First-principles data

With r2SCAN + spin-orbit coupling, we obtain for RbInSb (C2/m) a valence-band spin splitting of 0.00 meV, a spin-splitting coefficient α_VB of 0.00 eV Å, a SOC-induced conduction-band spin splitting of 0.00 meV and a SOC-induced spin-splitting parameter α (conduction band) of 0.00 eV Å. With r2SCAN+rVV10, we obtain for Ra2Cu2PuS5 (C2/m) a minimum copper–sulfur bond distance d_min of 2.30 Å, a minimum plutonium–sulfur bond distance d_min of 2.68 Å and a minimum radium–sulfur bond distance d_min of 3.14 Å.